(111) surface of germanium with one H atop every top-layer Ge atom, etch step (*Ge)3GeBr + H2O(g) → (*Ge)2GeBr(OH) + *GeH (H2O breaking the Ge-Ge back bond), 1.25 nm² cell by r2SCAN+rVV10 → interatomic Ge-O distance in the activated complex (bond made by the reaction) 1.90 angstrom, interatomic Ge-H distance in the activated complex (bond made by the reaction) 1.70 angstrom, oxygen-hydrogen distance in the transition-state geometry, for the bond that breaks 1.27 angstrom, r‡(Ge-Ge), bond cleaved in the reaction 3.35 angstrom, lower bound on the magnitude of the transition-state imaginary frequency 861 cm-1